Computed values

LAK on r2SCAN geometries gives an O atom (bonded to 1 In and 3 Ga; 2.68 Å from the defect) at interstitial H (charge -1; as a hydroxyl; nearest metals Ga at 2.4 Å, Ga at 2.4 Å, Ga at 2.5 Å, Ga at 2.7 Å and In at 2.9 Å) in a-InGaO (In:Ga = 1:2) (remark: such values missed their lab check; a learned potential made the glass; metals trap two of the electrons, and in HSE06 such forms are almost never as stable as charge +1; includes a lasting rearrangement of the glass) a ¹⁷O quadrupole coupling constant (C_Q) of -1.70 MHz.
DD-r2SCAN predicts that the carbon-lanthanum pair (C_O–La_Hf) in monoclinic HfO2 in P2_1/c (lowest-energy configuration for each charge state) (remark: not checked against measurements) has a defect relaxation volume in charge state -1 at EF = E_VBM of 17.8 Å^3, a charge-state -1 relaxation volume, Fermi level pinned to the conduction band edge of 16.5 Å^3, a rate of change of the formation energy with equibiaxial tensile strain in (001), charge -1, Fermi level at the top of the valence band of -303 meV/% and a strain sensitivity of the charged-state formation energy at the VBM, q = -1, uniaxial tensile stress along [100], signed per unit tensile strain of -80 meV/%.
ωB97M-V/C-PCM//B3LYP-D4 with no outer waters predicts that the substitution of C9H7NO for H2O in aqueous [TiO(H2O)5]²⁺ to form [TiO(C9H7NO)(H2O)4]²⁺ (ligand, in any protonation state: 8-hydroxyquinolinate) (remark: not checked against measurements, and ωB97M-V/SMD's mean absolute error on binding constants is 9.3 log units) has a log Keq at 25 °C of 4.9.
PBEsol on r2SCAN geometries predicts that molybdenum diffusion by exchange with a vacancy in RhAl in Pm-3m (replacing aluminum, with an aluminum-site vacancy as its partner) (remark: not checked against measurements) has a vacancy–solute binding energy, positive for attraction of 0.10 eV.
r2SCAN+rVV10 gives the reaction Si-H + H2S → Si-SH + H2 of one molecule with one Si-H bond in amorphous H12Si108 (a-Si:H, 10 at.% H) (at one typical 1.49 Å bond, attacked Si bonded to 2 H and 2 Si, leaving H bonded to 1 Si) (remark: a learned potential made the glass; some cells of the glass have a lower form) a zero-point contribution to the precursor-state energy (referenced to the gas-phase molecule and pristine glass) of 0.07 eV, a zero-point energy (ZPE) contribution to the transition state energy, referenced to the isolated molecule and the empty glass of -0.03 eV and a zero-point contribution to the reaction energy (referenced to the isolated molecule and the empty glass, by-product in the gas phase) of -0.09 eV.
r2SCAN+rVV10 predicts that a shorted capacitor of wurtzite Al0.67Sc0.33N (0001) between Mo(110) electrodes (8 cation planes thick, ordered alloy with zigzag chains of the rarer cation, bcc Mo strained to fit the film, single domain, with 1/3 O added for each outermost cation at its top interface, polarized toward the top interface) (remark: not checked against measurements; an interface reacted; includes any change in the interface's reconstruction) has an uncorrected reaction energy for adding oxygen to the stoichiometric interface from O2 at 0 K of -4.62 eV per O added.
r2SCAN ΔSCF gives the arsenic-indium pair (As_Te–In_Cd) in zinc-blende CdTe (charge 0, atom: In with 1 As at 2.59 Å and 3 Te at 2.87 Å, part of the defect) (remark: such values missed their lab check, which had only other elements) an In 3d XPS chemical shift vs. In on the Cd site (q = +1) of -0.58 eV, an In 3d initial-state CLS vs. In_Cd (q = +1) of -0.58 eV and a final-state relaxation contribution to the In 3d BE shift (reference: In on the Cd sublattice at charge +1) of 0.00 eV.
binary-encounter-Bethe (BEB) theory on G0W0 levels//ωB97X-D3(BJ) gives gaseous MoO2Me (name: methyldioxomolybdenum) (remark: not checked against measurements) a kiz (Maxwellian, Te = 2 eV) of 2.4e-16 m³/s, a kiz (Maxwellian, Te = 3 eV) of 2e-15 m³/s, a kiz (Maxwellian, Te = 5 eV) of 1.4e-14 m³/s and a kiz (Maxwellian, Te = 10 eV) of 7.4e-14 m³/s.